Simulation summary

Compound, System, Functional, Zero-point correction to the activation barrier (from the adsorbed state) [eV], Zero-point correction to the transition-state energy (relative to the separated reactants) [eV], Zero-point correction to the reaction energy (from the separated reactants to the product) [eV]
clean Si(001)-2×1, "reaction C2H2(g) → C2H2* (addition to dangling bonds; one C atom bonds to each site) at the two atoms of one dimer (bare Si and bare Si), 2.36 nm² cell", r2SCAN+rVV10, 0.00, 0.02, 0.15